Computed values

Q: What does r²SCAN+rVV10 give for the reaction O-[C3H9Si]* + ZnEt2 → O-ZnEt* + [C3H9Si]Et (ZnEt2 = diethylzinc) at a full inhibitor layer of (dimethylamino)trimethylsilane (bound by SiMe3(NMe2) + H* → SiC3H9* + C2H7N; 2.5 per nm²) on amorphous HfO2 surface with an OH density of 6.7 nm⁻² (1.19 nm² cell) (remark: not checked against measurements; one patch of a glass that a learned potential made)?
A: The transition-state energy relative to the separated reactants is 1.52 eV, the ΔE‡ (from the adsorbed state) is 2.18 eV, the reaction energy to the adsorbed products, relative to the separated reactants is -0.79 eV and the reaction energy from the separated reactants to the separated products is -0.02 eV.

Q: What does transition-state theory on r²SCAN+rVV10 give for the reaction C6H18NSi2* → CH2* + C5H16NSi2* at a full inhibitor layer of hexamethyldisilazane (bound by SiMe3(NHSiMe3) → Si2C6H18N* + ½ H2; 1.9 per nm²) on bare Ru(0001) (1.57 nm² cell) (remark: this method missed its lab check on layers' densities and losses; the products may lie far above their lowest places; with estimated vibrations)?
A: The log10 of the back-reaction rate constant in s⁻¹ at 250 °C is 7.4.

Q: What does optB88-vdW//r²SCAN+rVV10 give for the reaction HfCl4 → HfCl3* + Cl* at a full inhibitor layer of 1-octanethiol (bound by OctSH → C8H17S* + ½ H2; 6.1 per nm²), less one molecule per cell, on bare W(110) (1.48 nm² cell) (remark: not checked against measurements; the inhibitors move aside, over an unknown barrier; the top may be a constrained point on the way into the layer)?
A: The transition-state energy relative to the separated reactants is 0.63 eV and the increase in TS energy caused by the inhibitor, relative to the uninhibited surface, each at its best site is 3.08 eV.

Task: estimate the transition-state theory on HSE06-D3(BJ)//r²SCAN+rVV10 result for the reaction Co(CO)3(NO) → Co(CO)2(NO)* + CO on amorphous SiO2 surface with an OH density of 4.1 nm⁻² (1.45 nm² cell, gas at 10 Pa) (remark: r2SCAN+rVV10 missed its lab check on sticking probabilities; its electronic state is in doubt; one patch of a glass that a learned potential made; the slab has a lower form).
Answer: log10 of the net rate per site in s⁻¹ at 150 °C, ignoring competing reactions -7.2, log10 of the net rate per site in s⁻¹ at 250 °C, ignoring competing reactions -5.7, log10 of the net rate per site in s⁻¹ at 350 °C, ignoring competing reactions -4.7 and log10 of the net rate per site in s⁻¹ at 450 °C, ignoring competing reactions -3.9

Q: What does transition-state theory on optB88-vdW//r²SCAN+rVV10 give for the reaction [C6H5N]H* + Mn(iPr-amd)2 → [C6H5N]Mn(iPr-amd)* + HiPr-amd (Mn(iPr-amd)2 = bis(N,N'-diisopropylacetamidinato)manganese) at a full inhibitor layer of aniline (bound by aniline → C6H6N* + ½ H2; 4.5 per nm²), less one molecule per cell, on TiN(100) (clean surface) (1.78 nm² cell, gas at 10 Pa) (remark: not checked against measurements; a higher saddle may lie on the way; an unconfirmed saddle; the separated products may be too high; with estimated vibrations)?
A: The log10 of the net rate per site in s⁻¹ at 150 °C, ignoring competing reactions is -26.0, the log10 of the net rate per site in s⁻¹ at 250 °C, ignoring competing reactions is -22.0 and the log10 of the net rate per site in s⁻¹ at 350 °C, ignoring competing reactions is -19.2.

Task: estimate the r²SCAN+rVV10 result for dicarbonyl(cyclopentadienyl)cobalt adsorbed on a full inhibitor layer of butanethiol (bound by BuSH → C4H9S* + ½ H2; 6.1 per nm²), less one molecule per cell, on bare Cu(111) (1.48 nm² cell) (remark: not checked against measurements).
Answer: molecular adsorption energy, E(surface + molecule) − E(surface) − E(molecule) -0.50 eV

Task: estimate the rev-vdW-DF2//r²SCAN+rVV10 result for the reaction O-H* + MoCl5 → O-MoCl4* + HCl at a full inhibitor layer of 3-hexyne (bound by hexyne + H* → C6H11*; 2.7 per nm²), less one molecule per cell, on amorphous WO3 with 4.1 OH/nm² (model of the native oxide on W) (1.46 nm² cell) (remark: not checked against measurements; one patch of a glass that a learned potential made).
Answer: reaction energy from the separated reactants to the separated products 0.52 eV